HSE06@PBE predicts that a two-dimensional crystal of molybdenum sulfide selenide (MoSeS) in Pm (thickness 1 layer) has an E_vac − E_VBM of 5.7 eV.
PBE+D3(BJ) gives a Sb-on-Te substitution (site 1 of 4) in ordered W0.5Mo0.5Te2 in P21/m (dopant: Sb, 6.25%) a cell parameter a of 6.302 Å, a lattice parameter b of 3.471 Å, a unit-cell parameter c of 13.21 Å, a doped-site bond distance d_avg, averaged over the 3 nearest neighbours of 2.752 Å and a change in cell volume per atom of -1.161 %.
GGA-PBE gives the (101) facet of CuAl2-type NiTa2 in I4/mcm (t_film = 3.8 Å) a surface energy per unit area of 2.7 J m⁻².
GGA-PBE predicts that ordered WS1.5Te0.5 in Pmn21 has a theoretical E_g (direct) of 1.162 eV.
GGA-PBEsol predicts that Na3AsSe4 in P-421c has a cell volume per atom of 24 Å³/atom.
PET-OMat-S (machine-learned potential) gives a neutral Zn-on-Ge antisite in ZnGeN2 in P3m1 (36-atom cell, from the pure elements) a ΔE_f of 0.6 eV.
MACE-MPA-0 (machine-learned potential) gives BaSrRuO4 in I4mm a G_Hill of 40.52 GPa, an isotropic Young's modulus in the Voigt–Reuss–Hill (VRH) scheme of 107.5 GPa, a C11 of 145.2 GPa, a C12 of 78.62 GPa, a C13 of 77.89 GPa and a C33 of 172.5 GPa.
GGA-PBE predicts that the (11-20) facet of Zn3HgCdS5 in R3m (t_film = 7.8 Å) (remark: doubtful: it includes the strain energy of another functional's geometry) has a surface energy per unit area of 0.2 J m⁻².
PBE+D3 predicts that a neutral missing Si atom (site 4 of 4) in ordered Sn0.2Si0.8C in Cm (supercell size: 30 atoms) has a theoretical largest energy gap near the Fermi level of 0.525 eV and a theoretical energy of the lowest unoccupied state relative to the highest occupied state of 0.000 eV.
GGA-PBE predicts that a neutral missing Al atom (site 1 of 6) in Al6N5P in Cm (supercell size: 36 atoms, reference: pure elements) has a ΔE_f of 1.9 eV.
r²SCAN+rVV10 gives the (110) facet of Heusler Co2MnSi in Fm-3m (t_film = 7.9 Å) an E_vac − E_F of 4.7 eV.
r²SCAN gives the (001) facet of α-cristobalite silica (t_film = 10.6 Å) an E_vac − E_VBM of 8.4 eV. Measurements on SiO2 (amorphous) find an ionisation energy of 9.4 eV.
HSE06@PBE gives the (11-20) facet of AlInPAs in P3m1 (t_film = 8.2 Å) an EA of 3.6 eV.
GGA-PBEsol predicts that the (101) facet of dinickel boride (Ni2B) in I4/mcm (t_film = 6.4 Å) has a mean distance to the closest neighbouring atom of 2.018 Å, a slab thickness d between the centres of the outermost atoms of 5.168 Å and a smallest interatomic separation of 1.973 Å.
PBE+D3(BJ) predicts that ScVTe10 in Amm2 has an enthalpy of formation of -0.3 eV atom⁻¹.
PET-OMat-S+D3(BJ) (machine-learned potential) gives a neutral In-on-As antisite in In4AsP3 in P-43m (32-atom cell, from the pure elements) a ΔE_f of 2.4 eV.
MACE-MPA-0 (machine-learned potential) predicts that Bi3Na4SbSe8 in R-3m has a G_Hill of 19.06 GPa, an isotropic Young's modulus in the Voigt–Reuss–Hill (VRH) scheme of 48.24 GPa, a maximum zone-centre vibrational frequency of the computational cell of 177.0 1/cm and a ΔE_mix vs. Fd-3m NaBiSe2 and Fd-3m NaSbSe2 of -1.590 meV/atom.
SevenNet-0 (machine-learned potential) gives a neutral Al-on-Ga antisite in GaAlP2 in R3m (28-atom cell, from the pure elements) a ΔE_f of -0.5 eV.
rSCAN predicts that Ir3WO8 in P2/m has an electronic density of states near the Fermi level (within about 0.4 eV) of 0.486 states/eV per atom.
HSE gives a neutral Te-on-Sb antisite (next to 6 Te) in a sheet of Bi2Sb2SeTe5 (20-atom cell) (remark: doubtful) a total spin moment m_s of the cell of 0.000 μ_B and a maximum atom-resolved spin moment of 0.000 μ_B.
r²SCAN predicts that a Se-on-As substitution in ordered InP0.5As0.5 in Pmn21 (1 of 8 replaced) has a cell parameter a of 4.259 Å, a lattice parameter b of 7.408 Å, a unit-cell parameter c of 6.943 Å, a doped-site bond distance d_avg, averaged over the 4 nearest neighbours of 2.744 Å and a change in cell volume per atom of 1.214 %.
PBE+D3(BJ) gives Zr4SnHf3S16 in C2/m a theoretical band gap of 0.4 eV.
rigid-ion Morse (force field) predicts that the (001) facet of pseudobrookite magnesium dititanate (t_film = 4.9 Å) has a surface energy per unit area of 1.4 J m⁻².
GGA-PBE gives a neutral missing Cu atom in Cu2CaO3 in Pmmn (supercell size: 24 atoms) (remark: doubtful: the average over energy may be far from the value at the Fermi level itself, and can even change the other way) an electronic density of states near the Fermi level (within about 0.4 eV) of 0.304 states/eV per atom.
PBE+D3(BJ) predicts that the (110) facet of carbon (C) in Fd-3m (H-passivated thin film, t = 7.5 Å) (remark: doubtful: it includes the strain energy of another functional's geometry) has a γ (relative to bulk and molecular H2) of -0.599 J m⁻².
GGA-PBE predicts that a neutral Si vacancy (site 4 of 4) in PbSi4C5 in R3m (30-atom cell) (remark: doubtful: the moment doesn't fit the electron count, so bands are partly filled on this k-mesh) has a total spin moment m_s of the cell of 1.714 μ_B and a maximum atom-resolved spin moment of 0.224 μ_B.
PET-OMat-S (machine-learned potential) predicts that a neutral missing Mg atom (site 3 of 3) in ordered Mg0.5Zn0.5O in P3m1 (supercell size: 36 atoms, reference: pure elements) has a ΔE_f of 8.0 eV.
HSE06@PBE predicts that the (010) facet of Ga6PAs5 in Cm (t_film = 18.2 Å) has a theoretical E_g (direct) of 1.459 eV.
GGA-PBEsol gives a Cl-on-S substitution (5-fold site) in TaScLiS4 in P2/m (dopant: Cl, 6.25%) a cell parameter a of 6.099 Å, a lattice parameter b of 3.508 Å, a unit-cell parameter c of 6.343 Å, a doped-site bond distance d_avg, averaged over the 5 nearest neighbours of 2.725 Å and a change in cell volume per atom of 1.322 %.
GGA-PBE gives the (110) facet of C1b PtMnSb (t_film = 6.5 Å) a net spin moment of 1.3 μB/atom.
optB88-vdW gives a neutral S vacancy (site 2 of 2) in Pt3S2Se4 in P3m1 (36-atom cell, from the pure elements) (remark: doubtful: it includes the strain energy of another functional's geometry) a ΔE_f of 2.0 eV.
WC predicts that the (110) facet of ordered NiGa0.5Al0.5 in Fm-3m (t_film = 6.1 Å) has a theoretical band gap of 0.0 eV.